Computed values

Compound, System, Theory, Remark, Energy of segregation from the most favorable bulk Mo site (negative for exothermic segregation) [eV]
S interstitial at the asymmetric Σ75 (3 -4 0)/(2 -11 10) grain boundary in bcc Mo (52.2°), "site ranked 1 of 93 by stability with a machine-learned interatomic potential (1 = most stable), 0.67 solute atoms/nm²", RPBE, not checked against measurements, -2.71